{"formula": "reaction Al(CH3CH(CH2)CH3)2* + ZrCp2Cl2* → Al(CH3CH(CH2)CH3)2Cl* + ZrCp2Cl* on Al-terminated D023-ZrAl3(110)", "xc": "RPBE//rev-vdW-DF2", "activation barrier with respect to the separately adsorbed reactants [eV]": 1.30}
{"formula": "ordinary-density a-SiO₂ constructed with a bond-switching algorithm", "case": "reaction Si-O + HBr → Si-Br + H-O of one molecule with one Si-O bond, at one 1.6 Å bond picked as typical, with the attacked Si bonded to 4 O, and the leaving O to 2 Si at an angle of 147° to the bond", "xc": "r²SCAN+rVV10", "remark": "the glass is a bond-switching model; the attacked bond doesn't fully break", "calculated zone-centre energy gap of the cell at the product geometry [eV]": 4.55}
{"formula": "HfZrO4", "sg": "Pc", "case": "Al on Zr's site next to Ga on Hf's site, polar orthorhombic phase, Hf and Zr in alternate (001) planes, charge -2, atom: O with 1 Al at 1.87 Å, 1 Ga at 1.91 Å and 1 Zr at 2.20 Å, 1.9 Å from the defect", "xc": "DFT (r2SCAN)", "net Bader charge on O in the ground state [e]": -1.43, "O Bader charge variation ΔQ with respect to the perfect lattice [e]": -0.11}
{"formula": "the reaction SiH3Cl* → SiH3* + Cl* on Si-terminated tetragonal MoSi2(112) precovered with 6.5 Br per nm²", "case": "1.24 nm² cell", "xc": "harmonic transition-state theory on RPBE//rev-vdW-DF2", "remark": "the surface itself rearranges; the layer rearranges into a higher form than its reference, and a lower one may exist; the layer has a lower arrangement that the search missed; the barrier may be too high, as the path starts above the reactants' lowest state", "log10 of the reverse rate constant in s⁻¹ at 300 °C, per site at unit coverages": -2.9}
{"formula": "aqueous Al-P scission with HF as the etching species (Al(OH)₂(H₂O)-PH₂ cluster for AlP)", "case": "3 further explicit waters, etchant at 1 mol/L, an alternative to the lowest path found, direct path with no adduct", "xc": "ωB97M-V/C-PCM//B3LYP-D4", "remark": "this method missed its lab check; the metal has fewer neighbors than in many solids, so may react far more easily than its film; the metal may hold too few waters; ωB97M-V's barriers on metals are below measured ones", "ΔG‡(25 °C, largest rise from reactants or any earlier minimum) [kJ mol⁻¹]": 41.4}
{"formula": "amorphous Ga-Zn-O with Ga:Zn = 2:1", "case": "O atom (bonded to 1 Ga and 2 Zn; 2.30 Å from the defect) at an O vacancy (charge +2; the missing O was bonded to 2 Ga and 2 Zn; nearest metals Ga at 2.2 Å, Zn at 2.4 Å, Ga at 2.4 Å, Zn at 2.7 Å and Zn at 2.8 Å)", "xc": "LAK on r²SCAN geometries", "remark": "such values missed their lab check; a learned potential made the glass", "C_Q(¹⁷O) [MHz]": 5.12}
{"formula": "a-In-Ge-O (In:Ge = 5:1) containing an H_i defect", "case": "155-atom sample no. 6", "xc": "DD-PBE0", "remark": "a learned potential made the glass; the activation energy is too high, to judge by measurements on In-Ga-Zn oxides", "macroscopic migration barrier, highest saddle on the easiest long-range path minus deepest-site energy, q = +1 [eV]": 1.23}
{"formula": "single Cl atom adsorbed on monolayer 1T-SnS₂", "xc": "DFT-PBEsol", "remark": "not checked against measurements", "ΔE_ads from the free atom (negative = exothermic) [eV]": -1.044}
{"formula": "beta-Ga₂O₃", "case": "Au substitutional on Ga (Au_Ga), on the Ga site with 6 O neighbours at a mean 2.00 Å, net spin 0 μB at charge +2 and 1 μB at charge +1", "xc": "HSE06 + one-dimensional multiphonon theory", "remark": "from an extrapolated curve; other routes probably dominate; depends on where the coupling is taken; such values missed their lab check badly, and real capture can be far faster", "electron trapping cross-section at 300 K, direct multiphonon mechanism, trap charge +2 before capture [cm²]": 4.3e-19, "electron trapping cross-section at 150 K, direct multiphonon mechanism, trap charge +2 before capture [cm²]": 2.4e-19, "electron trapping cross-section at 450 K, direct multiphonon mechanism, trap charge +2 before capture [cm²]": 1.5e-18, "electron capture coefficient Cn at 300 K by direct multiphonon capture, initial charge state +2 [cm³/s]": 9.7e-12, "local Arrhenius activation energy of the electron-capture cross-section σn at about 300 K, trap charge +2 before capture [eV]": 0.06}
{"formula": "a-InGaZnO (In:Ga:Zn = 3:1:1)", "case": "O atom (bonded to 2 In and 1 Ga at 1.83 to 2.26 Å), defect-free, quenched sample 6", "xc": "r²SCAN with semicore states", "remark": "such values missed their lab check; a learned potential made the glass; the sign means little, as η is near 1", "C_Q(¹⁷O) [MHz]": 4.58}
{"formula": "clean CoSi₂(111) surface with Si–Co–Si trilayer termination", "case": "Cl atom (in Cl5W; bonded to W; Cl-W 2.37 Å) of reacted WCl6 (split into Cl5W (on Co and Si) and Cl (on Si)), coverage 0.91 per nm²", "xc": "r²SCAN on r²SCAN+rVV10 geometries", "remark": "other products may be lower; a charge-transfer final state, so the main line may lie higher", "Bader charge on core-ionised Cl, counting the hole's positive charge [e]": 0.02, "adsorbate Bader electron gain in the core-hole state (overstates charge transfer)": 0.91}
{"formula": "2H-MoSe₂ (P63/mmc) with a substitutional O_Se density of 6.7×10²⁰ cm⁻³ (2.08% of the Se sublattice)", "case": "bulk layered crystal, periodic array of neutral dopants, at the undoped r2SCAN+rVV10 lattice, no spin-orbit coupling", "xc": "r²SCAN on r²SCAN+rVV10 geometries", "remark": "not checked against measurements", "conduction-band velocity normalised to the undoped value, after correction for supercell folding, at the energy to which one electron per dopant would fill the band": 0.92, "conduction-band unfolding weight at the nominal Fermi energy for one electron per impurity [%]": 88, "fraction of conduction-band weight on oxygen at the level one electron per dopant would fill to [%]": 0.6, "fraction of the conduction band on the replaced host atom prior to doping, at the filling level for one electron per dopant [%]": 0.5}
{"formula": "fluorinated α-Al2O3(0001), with 10.2 F per nm²", "case": "reaction Al(N2H4)2* + 3 F* → Al vacancy + AlF3(N2H4)2(g) at a top Al atom (originally bonded to 3 F and 3 O), in a rebuilt form of the surface, 1.37 nm² cell", "xc": "rev-vdW-DF2//r²SCAN+rVV10", "remark": "not checked against measurements; a state may be metastable; the surface has many rebuilt forms, and lower ones may exist", "E_des of the etch product [eV]": 5.32}
{"formula": "PtAl2", "sg": "Fm-3m", "case": "fluorite-type structure, in tension along [210], other stresses relaxed", "xc": "DFT-PBEsol", "Cauchy stress at 1% tensile strain [GPa]": 1.10, "Cauchy stress at 2.5% tensile strain [GPa]": 2.75, "Cauchy stress at 5% tensile strain [GPa]": 5.61, "Cauchy stress at 7.5% tensile strain [GPa]": 8.25}
{"formula": "MgAl₂O₄ spinel", "case": "Ag in an interstitial position (Agᵢ)", "xc": "r²SCAN with HSE06 band edges", "remark": "a lower state may be missing; a charge may not be stable; the carriers may be the host's own; a further charge may be stable", "most positive stable charge [e]": 4}
{"formula": "amorphous HfO₂ surface at a coverage of 6.7 F atoms per nm²", "case": "surface Hf atom (bonded to 3 O and 4 F, and to N of the adsorbate; 2.7 Å below the adsorbate-free surface's top heavy atom) beside intact adsorbed N2, coverage 0.84 per nm²", "xc": "PBEsol ΔSCF on r²SCAN+rVV10 geometries", "remark": "its lab check passed, but had no case like this; one small patch, and a learned potential made the glass; the surface is metastable, as it has a lower form; its calibration, in a metal, may not carry over; less sure for a transition metal in a compound", "binding energy Eb of the hafnium 4f7/2 level with respect to the vacuum level of the surface without adsorbates (calibrated to one measured line) [eV]": 22.43}
{"formula": "rock-salt MgO", "case": "native O interstitial (Oᵢ), charge -2, Td symmetry, local vibrational mode: the only one, 3-fold degenerate", "xc": "RPBE at r²SCAN's lattice", "remark": "its lab check passed, but had no case like this", "harmonic wavenumber [cm^-1]": 825}
{"formula": "[TiO(H₂O)₅]²⁺ + C₃H₆O₃ = [Ti(C₃H₅O₃)(OH)(H₂O)₃]²⁺ + 2 H₂O (aqueous)", "case": "ligand, in any protonation state: L-lactate", "xc": "LC-ωPBE-D3(BJ)/SMD//B3LYP-D4 with no outer waters", "remark": "not checked against measurements, and ωB97M-V/SMD's mean absolute error on binding constants is 9.3 log units", "log_10 K (25 °C)": -0.6}
{"formula": "AlH(CH₃)₂* → AlH(CH₃)* + CH₃* on the Al/Co-terminated CoAl(110) surface with 14.3 preadsorbed Al atoms/nm²", "case": "0.91 nm² cell", "xc": "harmonic transition-state theory on r²SCAN+rVV10//rev-vdW-DF2", "remark": "the same calculation in rev-vdW-DF2 missed its lab check on clean surfaces' barriers; the slab's lower magnetic state isn't used", "log10 of the reverse rate constant in s⁻¹ at 300 °C, per site at unit coverages": 7.0, "log10 of the reaction probability per gas-surface collision at 300 °C": 0.0}
{"formula": "Ruddlesden-Popper phase Sr₅Ti₄O₁₃ with 1 Zr substituted for Ti in a cell of 2 formula units", "case": "stress-free, space group C2, the ideal Ruddlesden-Popper cell's axes a ≤ b, single domain at 0 K and fixed strain", "xc": "r²SCAN+rVV10 with PBEsol's Born charges and ε∞", "remark": "this method missed its lab check; a very soft mode makes the permittivity uncertain along one axis; functionals disagree on whether it's polar", "average static dielectric constant": 471, "total (electronic + ionic) dielectric constant along a": 670, "static permittivity εb": 690, "static permittivity parallel to the c axis": 56.5}
{"formula": "cubic In₂O₃", "case": "H–C defect pair (Hᵢ–C_O), charge 0, spin 1/2, about C1 symmetry", "xc": "r²SCAN on HSE06 geometries", "remark": "this charge is never the stable one", "total spin population on the C atoms [electrons]": 0.64, "total spin population on the H atoms [electrons]": 0.06, "total spin population on the In atoms [electrons]": 0.05, "total spin population on the O atoms [electrons]": 0.25}
{"formula": "gas-phase reaction between SiHCl₃ and GeH₂ yielding the insertion product GeH₃SiCl₃", "xc": "ωB97M-V//ωB97X-D3(BJ)", "remark": "this method missed its lab check on activation energies; a lower saddle may exist", "enthalpy of activation at 298 K (singlet pathway, from separated reactants) [kJ mol⁻¹]": -5.6}
{"formula": "amorphous In-Ga-Zn oxide (In:Ga:Zn = 2:3:1)", "case": "Zn atom (bonded to 5 O at 1.96 to 2.47 Å), defect-free, quenched sample 8", "xc": "r²SCAN with semicore states", "remark": "such values missed their lab check; a learned potential made the glass", "⁶⁷Zn NQCC (C_Q) [MHz]": -7.2}
{"formula": "gas-phase dissociative electron attachment e⁻ + Zn(dmp)2 → Zn(dmp) + dmp⁻", "case": "dmp: 3-dimethylaminopropyl", "xc": "ωB97M-V//ωB97X-D3(BJ)", "remark": "not checked against measurements", "thermodynamic threshold (T = 0 K) [eV]": 3.35}